compound & space group & functional & remark & result \\
\hline
Zr4NbTe4 & I4/m & r²SCAN & metallic, and in good metals electrons carry most of the heat & Pugh's ductility index (B/G) 2.76; longitudinal elastic wave velocity (vl) 3.77 km/s; shear wave velocity 1.86 km/s; mean sound velocity vm 2.09 km/s; θ_Debye 213 K; minimum phonon thermal conductivity 0.49 W m⁻¹ K⁻¹ \\
In₂Bi & I4/mmm, No. 139 & r2SCAN+rVV10 & - & width of the hyperbolic frequency range 0.00 eV; average interband ε₂ between 800 and 2500 nm 52 \\
Sc₄Ni₃Si & Pmm2, No. 25 & r²SCAN & - & ρ × λ (worst axis) 47.5 ×10⁻¹⁶ Ω m² \\
Ba3Sn2 & P43212 & r²SCAN & - & E_above_hull 0.0 meV atom⁻¹; E_coh per atom 3.33 eV atom⁻¹; density 5.36 g/cm3; ΔEf with SOC -0.805 eV atom⁻¹ \\
Rb₃GeS₃ & C2/m, No. 12 & r2SCAN+rVV10 & - & effective mass of electrons at an angle of 9° to the crystallographic c axis 0.62 m_e; me* along b 0.69 m_e; conduction-band effective mass 9° off the bc-plane normal 1.2 m_e \\
CaY₅Rh₆ & Immm, No. 71 & r²SCAN & - & imaginary part of the interband dielectric function at 0.5 eV 61; imaginary part of the interband dielectric function at 0.75 eV 37; imaginary part of the interband dielectric function at 1 eV 33; imaginary part of the interband dielectric function at 1.25 eV 18; imaginary part of the interband dielectric function at 1.5 eV 13; imaginary part of the interband dielectric function at 2 eV 8.4 \\
CsMgNpF₆ & Imma, No. 74 & r2SCAN+U & - & Np-projected spin moment magnitude from a calculation with spin-orbit coupling 3.36 Bohr magnetons \\
KInZrCl₆ & P-31c, No. 163 & r²SCAN & - & r2SCAN band gap without spin-orbit coupling 2.44 eV \\
Hf2FeCoIr2In2 & P-4m2 & r²SCAN & - & hafnium electric field gradient (Vzz) -1.02 ×10²¹ V/m²; asymmetry parameter η of the Hf EFG tensor 0.05; Hf quadrupolar coupling magnitude 83.3 MHz; Hf NQR frequency ν_NQR (highest line) 17.9 MHz; iron electric field gradient (Vzz) -6.66 ×10²¹ V/m²; asymmetry parameter η of the Fe EFG tensor 0.06 \\
CaGaSi & P6₃/mmc, No. 194 & r²SCAN & - & average Bader charge of Ca 1.37 e; average Bader charge of Ga -0.46 e; average Bader charge of Si -0.92 e \\
La5Sb4Te & Immm & r2SCAN+rVV10 & - & average Bader charge of La 1.58 e; average Bader charge of Sb -1.64 e; average Bader charge of Te -1.35 e \\
Ta₂S₈I & I422, No. 97 & r2SCAN+rVV10 & - & average Bader charge of Ta 1.96 e; average Bader charge of S -0.45 e; average Bader charge of I -0.33 e \\
Li₂HgI₄ & I-42m, No. 121 & r2SCAN+rVV10 & - & ΔEf -0.91 eV atom⁻¹ \\
Li₂LaAtO₆ & R-3, No. 148 & HSE06 & - & computed energy band gap 3.05 eV \\
LiBaGdS₃ & C2/m, No. 12 & HSE06 & - & computed Eg^dir 2.77 eV \\
Ag₂In₃Sn₄ & C2/m, No. 12 & r²SCAN & - & silver electric field gradient (Vzz) 1.96 ×10²¹ V/m²; asymmetry parameter η of the Ag EFG tensor 0.78 \\
Mg₃Rh₂PtIn₃ & P-62m, No. 189 & r²SCAN & - & average Bader volume of Mg 5.8 Å^3; average Bader volume of Rh 23.9 Å^3; average Bader volume of Pt 30.4 Å^3; average Bader volume of In 21.1 Å^3 \\
Ti3PdZn2 & P4mm & r²SCAN & - & average Bader charge of Ti 0.92 e; average Bader charge of Pd -1.12 e; average Bader charge of Zn -0.75 e \\
Y₃Pd₅Si & Imma, No. 74 & r²SCAN & - & average volume per atom 19.0 Å3/atom \\
Rb₃AgZn₂F₉ & P-3m1, No. 164 & r²SCAN & - & computed energy band gap 0.00 eV \\
zircon-type thulium orthovanadate & - & r2SCAN shifted to the HSE06 gap & - & long-wavelength refractive index 2.04; electronic dielectric constant 4.17; n(589 nm) 2.09; birefringence Δn at long wavelengths 0.173; optical birefringence at 589 nm 0.188; Abbe value 28 \\
Zr₄GeTe₄ & C2/m, No. 12 & r2SCAN+rVV10 & - & single-crystal elastic constant C44 34.3 GPa; single-crystal elastic constant C55 42.0 GPa; single-crystal elastic constant C66 52.8 GPa; single-crystal elastic constant C15 -2.1 GPa; single-crystal elastic constant C25 -14.0 GPa; single-crystal elastic constant C35 21.6 GPa \\
La2YCu2Ga2 & R-3m & r²SCAN & - & R(450 nm) 52 %; R(550 nm) 62 %; R(633 nm) 64 %; R(650 nm) 64 % \\
C₆H₈MnN₂O₄S & Cmcm, No. 63 & r2SCAN+rVV10 & - & Mn quadrupolar coupling magnitude 15.7 MHz; Mn NQR frequency ν_NQR (highest line) 4.27 MHz; sulfur electric field gradient (Vzz) -0.77 ×10²¹ V/m²; asymmetry parameter η of the S EFG tensor 0.78; S quadrupolar coupling magnitude 1.29 MHz; S NQR frequency ν_NQR (highest line) 0.709 MHz \\
Pr3Pt4 & R-3 & r²SCAN & - & small-sphere absorption in water over the 400–700 nm range 14 μm²/μm³; small-sphere absorption in water over the 700–1350 nm range 4.9 μm²/μm³ \\
PdSn₄ & Ccce, No. 68 & r²SCAN & - & Pd 4d contribution to N(EF) in states per eV per Pd atom 0.15; Sn 5s contribution to N(EF) in states per eV per Sn atom 0.068; Sn 5p contribution to N(EF) in states per eV per Sn atom 0.27 \\
YAcCu₂Ge₂ & P-3m1, No. 164 & r²SCAN & - & imaginary part of the interband dielectric function at 0.5 eV 17; imaginary part of the interband dielectric function at 0.75 eV 18; imaginary part of the interband dielectric function at 1 eV 27; imaginary part of the interband dielectric function at 1.25 eV 27; imaginary part of the interband dielectric function at 1.5 eV 22; imaginary part of the interband dielectric function at 2 eV 18 \\
Pd₆Bi₂P & Fm-3m, No. 225 & r²SCAN & - & density of states at the Fermi level with spin-orbit coupling 0.30 per eV per atom \\
Sc₂Ir₂O₇ & Fd-3m, No. 227 & HSE06 & - & computed energy band gap 0.55 eV \\
Hf2Ni9Ga & P4/mmm & r²SCAN & - & net magnetization 0.043 T; degree of spin polarisation at the Fermi energy -75 % \\
La₂Mg₆Ge₃ & P-62m, No. 189 & r²SCAN & - & DOS at the Fermi level 0.14 per eV per atom \\
Sc2PtZn & P4/mmm & r²SCAN & - & imaginary part of the interband dielectric function at 3 eV 8.0; imaginary part of the interband dielectric function at 5 eV 12 \\